Compound; Symmetry; Case; Functional; Remark; On-site force constant (stiffest axis, with all other atoms held) [eV/Å²]; On-site force constant (middle axis, with all other atoms held) [eV/Å²]; On-site force constant (softest axis, with all other atoms held) [eV/Å²]
4H-silicon carbide; -; N replacing C neighboring P replacing Si, 4H polytype, charge 0, Cs symmetry, atom: the defect's N, with 3 Si as neighbours; r²SCAN; -; 28.7; 28.0; 10.4
wurtzite GaN; P63mc; B on Ga's site next to Li on Ga's site, charge -2, C1 symmetry, atom: the defect's B, with 4 N as neighbours; r²SCAN; further local modes may be missing; 21.0; 13.7; 12.7